Crystal; Symmetry; Case; Functional; Remark; Result
tetragonal Cr2B; -; dilute O atom occupying a B lattice site; DFT-r2SCAN; with a chemical potential of -0.85 eV for the replaced atom; heat of solution from its element 0.30 eV
(100)-oriented SmCoIn5 surface; P4/mmm, tetragonal; terminated by SmCoIn2 over 3 In; DFT-r2SCAN; -; work function 3.97 eV
CuPt-ordered Ga0.5Al0.5As; R3m, rhombohedral; As-on-Al antisite defect, at the defect's most favorable μ limit; r2SCAN with HSE06 band edges; -; formation energy with Fermi level in mid gap 1.61 eV
Ca3Ni4In4; I-43m; (211) surface, ending in In over 2 In; DFT-r2SCAN; -; work function 3.69 eV
AgAl3As2Se2; P-4m2, tetragonal; Si atom occupying an Al lattice site, 1d site at (0, 0, 0.5), at the chemical potential limit giving the lowest defect formation energy; r2SCAN with HSE06 band edges; further charges may be stable; formation energy with Fermi level in mid gap 0.49 eV
(01-12)-oriented ilmenite-type MgTiO3 surface; -; terminated by O over O and MgTi, from the bulk band edges; DFT-HSE06; -; ionization energy 7.63 eV
θ-Al2O3; C2/m, monoclinic; Hf atom occupying an Al lattice site complexed with a N atom occupying an O lattice site; DFT-HSE06; "the host may rearrange around Hf_Al–N_O(+3); shallow levels aren't counted"; highest stable charge 3 e
ordered CdTe0.75S0.25; Pmn2_1, orthorhombic; F atom occupying a Te lattice site, Wyckoff 2a (0, 0.16, 0.62), at the chemical potential limit that most favors the defect; r2SCAN+rVV10 with HSE06 band edges; -; "formation energy with Fermi level at valence band top (charge +1) 0.36 eV; formation energy with Fermi level at valence band top (charge 0) 1.89 eV; formation energy with Fermi level at valence band top (charge -1) 2.81 eV"
(10-11)-oriented 2H-AuAlO2 surface; -; terminated by O over Au (out of AuO) and Al and, on the other side, terminated by O (out of AuO) over Al; DFT-r2SCAN; -; "mean surface energy 1.36 J/m²; mean tensile surface stress averaged over directions 3.0 N/m"
(100)-oriented La3In4Ge surface; I4/mcm, tetragonal; terminated by La over 2 In; DFT-r2SCAN; -; outer atoms move out from slab middle (La) -0.28 Å
Sr2TeF2; I4/mmm, tetragonal; N atom occupying a Te lattice site; r2SCAN with HSE06 band edges; -; "zero phonon line (hole capture at charge -1) 1.70 eV; relaxation energy (hole capture at charge -1) 0.78 eV; emission peak if radiative (hole capture at charge -1) 0.92 eV; emission width at 300 K (hole capture at charge -1) 0.49 eV"
MgTaBiO6; P4_2/mnm, tetragonal; substitutionally disordered alloy; DFT-r2SCAN; -; energy of formation -2.24 eV/atom